DFT results

- CuPdS6 (#2): r2SCAN+rVV10 field gradient Vzz (Cu) -1.69 ×10²¹ V/m², field gradient's asymmetry (Cu) 0.52, quadrupole coupling size (Cu) 8.98 MHz, highest NQR line (Cu) 4.69 MHz
- TlPuCl5 (#15): r2SCAN+rVV10 formation energy -1.85 eV/atom
- Sc2Fe5C4 (Fmmm): r²SCAN volume 10.2 Å³/atom
- C6H11I3N2 (P-1): r2SCAN+rVV10 electrons per atom (filled shells, I 5p) 5.2, band centre from the valence band top (filled shells, I 5p) -1.23 eV